crystal & space group & theory & net magnetization [μ_B/atom] \\
\hline
Mn2IBr2F & P3m1 & r²SCAN+U+rVV10 & 0.0 \\